Calculated properties

low quartz (silicon dioxide), C–F defect pair (C_O–F_O), net magnetization 0 μB (q = +3), 1 μB (q = +2) by r²SCAN (remark: one charge is never the lowest (negative U); the pair isn't bound at some charges; an unsure charge correction; such barriers missed their lab check, and real ones can be far lower) => classical activation energy for hole capture at charge +2, from the CC diagram 0.24 eV, Marcus-theory energy barrier to hole capture, initial charge +2 0.23 eV
amorphous 5:1:3 indium-gallium-zinc oxide, In atom (bonded to 6 O at 2.09 to 2.42 Å), defect-free quenched configuration #5 by r²SCAN (remark: such values missed their lab check, which had only other elements; a learned potential made the glass) => C_Q(¹¹⁵In) -231 MHz, asymmetry parameter of the nuclear quadrupole interaction 0.66
amorphous 1:3:2 indium-gallium-zinc oxide, Ga atom (bonded to 5 O; 3.72 Å from the defect) at an O vacancy (charge +2; the missing O was bonded to 1 In, 1 Ga and 2 Zn; nearest metals Ga at 1.9 Å, Zn at 2.3 Å, Zn at 2.3 Å, In at 2.8 Å and Zn at 3.4 Å) by HSE06 on r²SCAN geometries (remark: such values missed their lab check; a learned potential made the glass) => ⁷¹Ga NMR quadrupolar coupling parameter C_Q -13.2 MHz
bilayer of GaSe-type Ga2SSe (S-Ga-Ga-Se from the bottom) on SnS2 with its upper layer shifted 1/6 of the cell's long diagonal from AbC CbbC stacking, sites lettered bottom to top, anions in capitals, strained to a common lattice, AbC AccA at 1/3 by r²SCAN+rVV10 (remark: not checked against measurements) => energy relative to AbC AccA stacking 44.28 meV per unit cell, interlayer distance between facing atomic planes 3.507 Å, electrostatic potential step Δφ across the slab (vacuum above minus below) 239.4 mV
ScAl [Pm-3m], Si in solid solution, chemical-potential range limited by precipitation of the pure elements or by vacancies forming spontaneously, without other compounds as competing phases by RPBE on r²SCAN geometries (remark: the same calculation in r2SCAN missed its lab check; may not be converged with the cell's size; this route is in doubt) => equilibrium Ea for Sc-vacancy-assisted diffusion from the ground-state site, Sc-rich 3.95 eV, activation energy for Sc-vacancy-mediated diffusion at equilibrium under Al-rich conditions, referenced to the most stable site 1.35 eV
β-Si3N4(0001) with surface densities of 6.0 nm⁻² for NH2 and 6.0 nm⁻² for NH, band of the bend of CH bonded to two C and Ru (mixed with the C-C stretch of CH2 bonded to two C; the 7th highest in wavenumber of 7 such; 3 modes per cell) at the reacting site after the step Ru(chd)(CO)3 → Ru(chd)(CO)2* + CO (chd = 1,3-cyclohexadiene), supercell cross-section 1.5 nm² by r²SCAN+rVV10 (remark: such values missed their lab check in r2SCAN+rVV10; the product may have lower forms) => intensity-weighted mean harmonic frequency 855 cm-1, harmonic frequency ω of the deuterated analog (D for H) 691 cm-1
reaction Ni(PF3)4(g) + SiHCl3(g) + H2(g) → NiSi(s) + 4 PF3(g) + 3 HCl(g) by rev-vdW-DF2 (remark: this method missed its lab check, putting depositions too far uphill) => thermodynamic driving force as ΔG of reaction at 200 °C, each gas at 1 bar -0.11 eV, thermodynamic driving force as ΔG of reaction at 300 °C, each gas at 1 bar -0.72 eV, thermodynamic driving force as ΔG of reaction at 400 °C, each gas at 1 bar -1.33 eV
diamond-cubic germanium, P–vacancy defect pair (P_Ge–V_Ge), at the measured lattice, charge -2, spin 1/2, about Cs symmetry, nucleus: Ge with 4 Ge at 2.45 to 2.46 Å, 4.29 Å from the atom with the most spin, mean of 2 alike by r²SCAN on HSE06 geometries (remark: probably depends on the cell's size; sensitive to the k-mesh; the isotropic part lacks core polarization) => ⁷³Ge isotropic HF parameter a -5.20 MHz, ⁷³Ge axial hyperfine parameter b (defined by A∥ = a + 2b) -1.25 MHz
NH2 on the θ-CuAl2(101) surface terminated by Al and Cu by rev-vdW-DF2 => net charge of the adsorbed species by Bader analysis -0.69 e, ΔΦ_ads at an area of 1.41 nm² per adsorbate -0.31 eV, ω_max of the adsorbate (harmonic) 3451 cm-1
bare AlN (10-10) substrate, surface Al atom (bonded to 3 N, and to Cl of the adsorbate; level with the adsorbate-free surface's top heavy atom; one of 2 alike) beside the adsorbed product of the step Si2Cl6 → SiCl3* + SiCl3* (SiCl3 = trichlorosilyl), coverage 1.08 × 10¹⁴ cm⁻² by r²SCAN+rVV10 (remark: the product may have lower forms) => smallest bond length d(Al–N) 1.79 Å, max. Al-N bond distance 1.87 Å, surface–adsorbate Al–Cl bond length 2.34 Å
RhCl(CO)2(a) → Rh(CO)2(a) + Cl(a) on the Rh(211) surface with a preadsorbed silicon density of 3.7 atoms/nm², cell cross-section 1.07 nm^2 by rev-vdW-DF2 (remark: this method missed its lab check on clean surfaces' barriers; no saddle, as the path falls straight to the products; the top lies below the separated reactants or products) => apparent activation energy along the proposed path, relative to the reactant in the gas phase -4.50 eV
HfO2 + 6.25 at.% La (cation basis), orthorhombic Pbca, antipolar, with 1.56% of O sites empty to balance the dopant charge, epitaxially strained to the (111) plane of the polar phase at +2% biaxial strain, in its own lowest-energy orientation, single Hf30La2O63 SQS by DFT-LDA (remark: not checked against measurements) => relative energy (polar Pca2_1 film = 0) -13.4 meV per formula unit
Ta2C [P-3m1], Cl trapped at a vacancy of Ta, Cl next to 3 Ta and 3 C by r²SCAN (remark: not checked against measurements; the lowest interstitial has a host atom off its site, which may take a high barrier to reach; in the undisturbed crystal it would dissolve less, bind to vacancies more strongly and perhaps move faster) => ZPE-uncorrected E_bind(Cl_i–vacancy) with attraction taken as positive 5.97 eV, vacancy trapping energy of interstitial chlorine with zero-point correction (positive when trapping is favorable) 5.99 eV
MgO (magnesia) [Fm-3m], N–N defect pair (N_O–N_O), ground-state configuration in each charge state by DD-r²SCAN (remark: not checked against measurements) => ε(2+/3+) − Ev 2.13 eV, shift per unit pressure of the (+3/+2) defect level measured from the valence band edge, ET − EV -46 meV/GPa, pressure coefficient of EC − ε(+3/+2) 111 meV/GPa
S-decorated Si dangling-bond defect (two Si-Si back bonds, one Si-O back bond) close to the Si(001)-HfO2 interface, 0.5 Å deep in Si, interface 1, top HfO2/Si(001) interface by TASK (remark: one site in one model; a metastable level in HSE06; a lower structure may be missing; the passivant also bonds to other atoms; the defect moves or rebonds away from this site; the same calculation in HSE06 missed its lab check) => trap energy ET − EV for the +1/0 transition, referenced to the Si valence band 0.17 eV
CH2CH2OH adsorbed on Ru(0001) with a precoverage of 2.0 CH2CHCHCH2 nm⁻², cell cross-section 1.02 nm^2 by rev-vdW-DF2 => net charge of the adsorbed species by Bader analysis -0.33 e, ΔWF on adsorption -0.31 eV, ω_max of the adsorbate (harmonic) 3335 cm-1
MoN (molybdenum mononitride) [Pnma], Fe in solid solution, chemical-potential range limited by precipitation of the pure elements or by vacancies forming spontaneously, without other compounds as competing phases by PBEsol on r²SCAN geometries (remark: not checked against measurements; the perfect host can distort, which makes this less sure; this route is in doubt) => equilibrium interstitial diffusion activation energy Q in the Mo-rich limit, measured from its lowest-energy site 6.05 eV, equilibrium interstitial diffusion activation energy Q in the N-rich limit, measured from its lowest-energy site 7.12 eV
reaction Ti(N(CH3)2)2Cl2* → Ti(N(CH3)2)Cl2* + N(CH3)2* on Al-terminated Al3Ti(110) precovered with 8.6 Cl per nm², cell cross-section 1.4 nm^2 by rev-vdW-DF2 (remark: this method missed its lab check on clean surfaces' barriers; the surface itself rearranges; the program warned about an electronic state; may include a further rebuilding of the surface; the layer is metastable; only an estimate, as no saddle converged) => reaction barrier measured from the adsorbed reactant 3.49 eV, transition-state energy referenced to the vapor-phase reactant 2.86 eV
hydroxylated (001) surface of monoclinic HfO2 with 7.6 bridging OH groups per nm², band of the antisymmetric Hf-O stretch of OH bonded to two Hf (3 modes per cell) at the reacting site after the step O-H* + HfCl4 → O-HfCl3* + HCl, supercell cross-section 1.1 nm² by r²SCAN+rVV10 (remark: the product may have lower forms) => mean internuclear distance r of the bonds taking part in the stretch 2.122 Å, k∥ (Cartesian, interatomic, along the bond) 6.1 eV/Å²
O-deficient, N-doped monoclinic HfO2 (P21/c), 3.12% of anion sites holding N and 1.56% of O sites empty for charge neutrality, lattice-matched to the (001) plane of the polar phase at -2% biaxial strain, in its own lowest-energy orientation, Hf32O61N2 supercell by r²SCAN (remark: not checked against measurements) => εr^S (static, mean) 16.8, static κ normal to the film at fixed strain, long axis out-of-plane, 2-fold axis in-plane 15.0, mean electronic dielectric constant 4.65, ε_min^S (static, smallest principal value) 14.4, middle eigenvalue of the static dielectric tensor at fixed strain 17.9, largest principal static relative permittivity ε^S 18.1
β-yttrium trifluoride, P in an interstitial position (P_i) by DD-RSH-CAM => closest phosphorus–fluorine distance, charge state +5 1.57 Å, closest phosphorus–fluorine distance, charge state +3 1.60 Å, closest phosphorus–fluorine distance, charge state +1 1.67 Å, closest phosphorus–fluorine distance, charge state 0 1.71 Å, closest phosphorus–fluorine distance, charge state -1 1.69 Å, closest phosphorus–yttrium distance, charge state -3 2.75 Å
Sb2Te3 (antimony(III) telluride), primary knock-on tellurium atom, tetradymite, 3 Sb neighbours, 140 atoms, 0 K, r2SCAN+rVV10 lattice, kick direction [0.93 -1 0.07 0.06], 19° off the nearest bond, impact parameter 1.0 Å at the Sb atom 2.8 Å downstream by r²SCAN molecular dynamics (remark: not checked against measurements; from the kinematics of one head-on collision with a free atom) => threshold H ion energy for any lasting displacement damage 579 eV, threshold He ion energy for any lasting displacement damage 153 eV, threshold B ion energy for any lasting displacement damage 62.5 eV, threshold F ion energy for any lasting displacement damage 39.9 eV, threshold Ar ion energy for any lasting displacement damage 24.8 eV, threshold As ion energy for any lasting displacement damage 19.3 eV
AlH(CH3) on acac-precovered (2.5 nm⁻²) Al-terminated RuAl(100), 1.61 nm² cell, acac: acetylacetonate by r²SCAN+rVV10//rev-vdW-DF2 (remark: the same calculation in rev-vdW-DF2 missed its lab check on clean surfaces; the clean surface's cell may differ in width) => E_ads − E_ads(clean surface), positive if weaker -1.11 eV
ordered Hf0.5Zr0.5O2 [Pc], C–Y defect pair (C_O–Y_Zr), polar orthorhombic phase, Hf and Zr in alternate (001) planes, charge +2, at a 4-fold site of O, C1 symmetry, local vibrational mode: the 2nd highest of 2, an asymmetric O-C-O stretch by PBEsol at r²SCAN's lattice (remark: its lab check passed, but had no case like this) => harmonic wavenumber 1011 cm-1
O out-diffusion at the Cu(111) surface, adsorbate density 5.9 O nm⁻² (3/cell), subsurface-to-surface path of the weakest-bound atom between its lowest-energy sites, initial depth up to 2.15 Å, remaining adsorbates on the surface by rev-vdW-DF2 (remark: not checked against measurements; a host atom moved far off its site; rough, as the saddle is mainly a motion of other atoms; the saddle leads to a state with another adatom moved) => ZPE-corrected barrier minus uncorrected barrier -0.02 eV
etch reaction of SiF3-SiH3 with NH4⁺/F⁻ (silicon cluster model, Si-Si bond breaking, aqueous), associative mechanism, 3 additional explicit waters, preformed etchant complex at 1 mol/L by DLPNO-CCSD(T)/CBS//B3LYP-D4 plus ωB97M-V/SMD solvation (remark: this method missed its lab check) => Gibbs free energy change from the separated reactants to the product complex at 25 °C -127.6 kJ mol⁻¹
amorphous In-Ga-Zn oxide (In:Ga:Zn = 10:1:1), O atom (bonded to 3 In; 3.68 Å from the defect) at an O vacancy (charge 0; the missing O was bonded to 2 In, 1 Ga and 1 Zn; nearest metals In at 1.4 Å, Ga at 1.7 Å, In at 2.5 Å, Zn at 2.6 Å and In at 3.5 Å) by r²SCAN (remark: such values missed their lab check; a learned potential made the glass) => ¹⁷O quadrupolar coupling constant C_Q 5.03 MHz, asymmetry parameter of the nuclear quadrupole interaction 0.59
non-crystalline InGaZnO4, In atom (neighbours O at 2.11, 2.14, 2.23, 2.24, 2.28 and 2.35 Å; nearest metal Ga at 3.03 Å; 5.74 Å from the defect) at an O vacancy with one H 2.5 Å away (charge 0; as H on metal; the missing O was bonded to 2 In and 2 Zn; the metals nearest to the vacant site are In at 2.3 Å, Zn at 2.4 Å, Zn at 2.4 Å, In at 2.8 Å and Zn at 2.9 Å) by r²SCAN (remark: a learned potential made the glass; it may ionize in a larger cell; this form is never the stable one in HSE06) => s-orbital spin population in the atom's PAW sphere 0.008 electrons, p contribution to the atom's net spin in its projector augmented-wave (PAW) sphere 0.002 electrons, d component of the site-projected spin magnetisation (PAW sphere) 0.001 electrons
the aqueous cleavage of the Si-Si bond of Si(OH)3-SiH2CH3 (a cluster model of carbon-doped silicon) by F⁻, 3 further explicit waters, etchant at 1 mol/L, associative path by ωB97M-V/C-PCM//B3LYP-D4 (remark: this method missed its lab check) => ΔG‡(25 °C, largest rise from reactants or any earlier minimum) 64.6 kJ mol⁻¹, common logarithm of the transition-state theory (TST) rate per bond per second in 1 molar etchant at 25 °C 1.5
gas-phase Hf(N(CH3)2)4 + HCOOH → Hf(N(CH3)2)3(HCOO) + HN(CH3)2 by ωB97M-V//ωB97X-D3(BJ) (remark: this method missed its lab check on transition metals' reaction enthalpies) => ΔH_rxn at 298 K -110.8 kJ mol⁻¹, ΔG of reaction at 100 °C and 1 bar -106.4 kJ mol⁻¹, ΔG of reaction at 200 °C and 1 bar -106.2 kJ mol⁻¹, ΔG of reaction at 300 °C and 1 bar -106.2 kJ mol⁻¹, ΔG of reaction at 400 °C and 1 bar -106.4 kJ mol⁻¹
α-AlF3(01-12) at its sixfold site, reaction Al(CF3COO)* + F* + CF3COOH(g) → Al(CF3COO)2* + HF(g) at a top Al atom (originally bonded to 6 F), 1.92 nm² cell by ωB97M-V//r²SCAN+rVV10 (remark: not checked against measurements; a state may be metastable) => energy change on ligand uptake -0.10 eV
amorphous ternary oxide containing indium and gallium in a mole ratio of 2 to 1, O atom (bonded to 3 In and 1 Ga; 3.01 Å from the defect) at an O vacancy (charge +2; the missing O was bonded to 1 In and 2 Ga; nearest metals Ga at 2.1 Å, In at 2.2 Å, Ga at 2.6 Å, Ga at 2.8 Å and In at 3.6 Å) by r²SCAN (remark: such values missed their lab check; a learned potential made the glass; includes a lasting rearrangement of the glass) => ¹⁷O quadrupolar coupling constant C_Q -3.19 MHz, asymmetry parameter of the nuclear quadrupole interaction 0.57